Computed values

1. RbCuO$_2$ (space group Cmcm), (010) surface, Rb-terminated, with 2 O beneath, from the bulk band edges: r²SCAN electron affinity 1.85 eV
2. TiSn$_2$O$_4$ (space group P4$_2$/mbc), (110) surface, Sn-terminated, with O beneath, from the bulk band edges: HSE electron affinity 3.00 eV
3. rhombohedral LaAlO3 (space group R-3c), (11-20) surface, ending in 2 O over O, from the bulk band edges: r²SCAN electron affinity 2.38 eV
4. MgTeO$_4$ (space group P2/c), (11$\bar{1}$) surface, O-terminated, with O and O beneath, from the bulk band edges: HSE electron affinity 5.24 eV
5. Ba2La2CoTe2O12 (space group R-3), (01-15) surface, ending in O (out of TeO3) over LaO2, Ba, O, TeO2 (out of TeO3), Co, TeO3, O, Ba, LaO2, LaO2, Ba, O, TeO3 and Co, from the bulk band edges: HSE electron affinity 2.03 eV
6. ZnBeSe2 (space group Cm), (11-3) surface, ending in Se over ZnBeSe, from the bulk band edges: r²SCAN electron affinity 3.01 eV
7. MgHgO$_2$ (space group R$\bar{3}$m), (11$\bar{2}$0) surface, MgHgO$_2$-terminated, with MgHgO$_2$ beneath, from the bulk band edges: HSE electron affinity 3.27 eV
8. Sr4Ti3IrO12 (space group P4/m), (001) surface, ending in Ti2O4 over Sr2O2, from the bulk band edges: HSE electron affinity 4.53 eV